First-principles data

When Sb diffusion by exchange with a vacancy in hexagonal ZrB2 [No. 191] (substitutional on the Zr site, paired with a Zr vacancy, chemical potentials limited by the elemental phases or spontaneous vacancy formation, competing compounds neglected) is calculated with PBEsol on r2SCAN geometries (remark: the same calculation in r2SCAN missed its lab check; may not be converged with the cell's size; an upper bound; diffusion in real samples may be far faster), the activation energy of diffusion with equilibrium vacancies, Zr-rich is 10.15 eV and the activation energy of diffusion with equilibrium vacancies, B-rich is 6.91 eV.

When Sb migration by the vacancy mechanism in Ta [Im-3m] (on Ta's site, paired with a vacancy of Ta) is calculated with optB86b-vdW on r2SCAN geometries (remark: the same calculation in r2SCAN missed its lab check on differences between solutes), the activation energy of diffusion with equilibrium vacancies is 3.70 eV and the activation energy for diffusion with a frozen-in vacancy concentration is 0.51 eV.

When Y migration by the vacancy mechanism in TiAl3 [I4/mmm] (on Al's site, paired with a vacancy of Al, rich limits set by the pure elements or spontaneous vacancies, ignoring other compounds) is calculated with RPBE on r2SCAN geometries (remark: the same calculation in r2SCAN missed its lab check; diffusion in real samples may be far faster), the activation energy of diffusion with equilibrium vacancies, Ti-rich is 2.76 eV and the activation energy of diffusion with equilibrium vacancies, Al-rich is 3.27 eV.

When Ga diffusion by exchange with a vacancy in cubic HfN [No. 225] (substitutional on the N site, paired with a N vacancy, chemical potentials limited by the elemental phases or spontaneous vacancy formation, competing compounds neglected) is calculated with optB86b-vdW on r2SCAN geometries (remark: the same calculation in r2SCAN missed its lab check; diffusion in real samples may be far faster), the activation energy of diffusion with equilibrium vacancies, Hf-rich is 3.23 eV and the activation energy of diffusion with equilibrium vacancies, N-rich is 4.89 eV.